Calculated properties

rhombohedral Bi2Se3 [R-3m] | r2SCAN+rVV10 | magnetic moment 0.00 μB per atom
NHS2O4F2 [P21, no. 4] | r2SCAN+D4 | magnetic moment 0.00 μB per atom
Sc5NiSi4 [Cmcm] | DFT-r2SCAN | magnetic moment 0.06 μB per atom
ordered SrZr0.5Ti0.5O3 [Fm-3m, no. 225] | r2SCANh | magnetic moment 0.00 μB per atom
InAuS2 [I-42d, no. 122] | DFT-r2SCAN | magnetic moment 0.00 μB per atom
Nb2RbO4 [Cmm2, no. 35] | DFT-r2SCAN | magnetic moment 0.07 μB per atom
Fe4N3 [R-3m, no. 166] | DFT-r2SCAN | magnetic moment 0.00 μB per atom
Na6PdI6Br2 [Fm-3m] | r2SCAN+rVV10 | magnetic moment 0.00 μB per atom
InIr2Th [P63/mmc, no. 194] | DFT-r2SCAN | magnetic moment 0.00 μB per atom
Ta2SiO7 [F222, no. 22] | DFT-PBE | magnetic moment 0.00 μB per atom
GeSiTe3 [C2/m, no. 12] | vdW-DF3-opt2 | magnetic moment 0.00 μB per atom
AuRbF4 [I4/mcm, no. 140] | HSEsol | magnetic moment 0.00 μB per atom
FeNiAgF6 [P42/mmc, no. 131] | r2SCAN+U | magnetic moment 0.00 μB per atom
FeMn2TlSe4 [P2, no. 3] | DFT-r2SCAN | magnetic moment 0.62 μB per atom
Na2ZnSiO4 [Pc] | DFT-r2SCAN | magnetic moment 0.00 μB per atom
HfBaF6 [R-3, no. 148] | DFT-HSE06 | magnetic moment 0.00 μB per atom